Task: estimate the DFT (r2SCAN) result for Y3CuGa3 (space group C2/m).
Answer: plasma frequency 2.29 eV, rms Fermi velocity 3.17 ×10⁵ m/s, resistivity times mean free path 32.8 ×10⁻¹⁶ Ω m², lowest plasma frequency 1.68 eV, highest plasma frequency 2.93 eV and resistivity times mean free path along best axis 21.3 ×10⁻¹⁶ Ω m²

Q: What does DFT (r2SCAN) give for BaMgIn (space group Pnma)?
A: The interband ε2 (3 eV) is 11 and the interband ε2 (5 eV) is 3.3.

Q: What does DFT (r2SCAN) give for Sm3(BO3)S3 (space group P-1)?
A: The hole mass (at 20° from [101]) is 0.69 m_e, the hole mass (at 31° from [10−1]) is 1.2 m_e and the hole mass (at 4° from b) is 2.0 m_e.

Q: What does DFT (r2SCAN) give for Ni2PdCu5 (space group C2/m)?
A: The states at the Fermi level is 0.58 per eV per atom.

Task: estimate the r²SCAN+U result for Li3FeV(P2O7)2 (space group P1).
Answer: nearest neighbours (P–O) 1.50 Å, nearest neighbours (Li–O) 1.89 Å, nearest neighbours (V–O) 1.97 Å and nearest neighbours (Fe–O) 1.99 Å

Task: estimate the DFT (r2SCAN) result for Sc4SnC2Bi (space group P-6m2).
Answer: mean Bader basin volume (Sc) 11.0 Å³, mean Bader basin volume (Sn) 33.4 Å³, mean Bader basin volume (C) 18.7 Å³ and mean Bader basin volume (Bi) 33.7 Å³

Task: estimate the DFT (r2SCAN) result for Sc9GaAl2 (space group P4/mmm).
Answer: nearest neighbours (Sc–Ga) 3.11 Å, nearest neighbours (Sc–Sc) 3.11 Å and nearest neighbours (Sc–Al) 3.13 Å

Task: estimate the r²SCAN + SOC result for C16H16ClNO3S (space group P2_1).
Answer: valence spin splitting 0.00 meV and conduction spin splitting 0.00 meV

Task: estimate the hybrid DFT (HSE06) result for Na3BiCl6 (space group R-3).
Answer: theoretical least direct gap 5.17 eV, theoretical band gap with spin-orbit coupling 3.83 eV and theoretical least direct gap with spin-orbit coupling 4.02 eV

Q: What does DFT (r2SCAN) give for CaLa2YFe (space group P4/mmm)?
A: The mean Bader charge (Ca) is 0.95 e, the mean Bader charge (La) is 0.44 e, the mean Bader charge (Y) is 0.40 e and the mean Bader charge (Fe) is -2.12 e.

Task: estimate the r²SCAN+rVV10 result for Li2TeI6 (space group R-3).
Answer: hole mass (in the ab plane) 1.7 m_e and hole mass (along c) 2.2 m_e

Q: What does r²SCAN+rVV10 give for C28H12F2I2N4S12 (space group P-1)?
A: The field gradient Vzz (I) is 129 ×10²¹ V/m², the field gradient's asymmetry (I) is 0.04, the quadrupole coupling size (I) is 2152 MHz, the highest NQR line (I) is 645 MHz, the field gradient Vzz (F) is 27.5 ×10²¹ V/m² and the field gradient's asymmetry (F) is 0.14.

Task: estimate the DFT (r2SCAN) result for MnIr3 (space group Pm-3m).
Answer: volume 13.9 Å³ per atom

Q: What does DFT (r2SCAN) give for Y2MgAu4In (space group P4/mmm)?
A: The width of hyperbolic range is 0.00 eV and the mean interband ε2 from 800 to 2500 nm is 37.

Task: estimate the DFT (r2SCAN) result for KYb3F10 (space group Fm-3m).
Answer: electron density of states mass 33 m_e, effective density of conduction states at 300 K 4.7e+21 per cm³, distance to the next conduction band of its spin 0.00 eV, distance to the next valence band of its spin 0.00 eV and distance to the valence top of the other spin 0.96 eV

Task: estimate the DFT (r2SCAN) result for Sc4Ru7Si6 (space group Im-3m).
Answer: field gradient Vzz (Sc) 5.70 ×10²¹ V/m², field gradient's asymmetry (Sc) 0.00, quadrupole coupling size (Sc) 30.3 MHz, highest NQR line (Sc) 6.50 MHz, field gradient Vzz (Si) 0.87 ×10²¹ V/m² and field gradient's asymmetry (Si) 0.00